## a-In–Ga–Zn–O with cation ratio In:Ga:Zn = 2:2:1, O atom (bonded to 3 In; 3.09 Å from the defect) at interstitial H (charge -1; as a hydroxyl; nearest metals Zn at 2.5 Å, In at 2.6 Å, In at 2.6 Å, Zn at 2.9 Å and Ga at 3.0 Å)
r2SCAN meta-GGA results
remark: not checked against measurements; a learned potential made the glass; metals trap two of the electrons, and in HSE06 such forms are almost never as stable as charge +1; includes a lasting rearrangement of the glass; without the cell's charged background, about 0.2 eV higher per unit of positive charge; with the core hole its sign may differ
initial-state O 1s core-level binding energy shift relative to the O average in the defect-free film: -0.52 eV
initial-state oxygen 1s core-electron binding energy minus that of the same atom without the defect: -0.30 eV

## Cl substitution for Ni at the (110) TB in MnP-type NiSi, optimal segregation site, A = 0.68 nm² per solute atom
r2SCAN meta-GGA results
minimum Cl-Si distance from the solute: 2.13 Å
minimum Cl-Ni distance from the solute: 2.29 Å
q_Bader of the Cl solute: -0.88 e
Voronoi atomic volume of segregated Cl: 15.2 Å3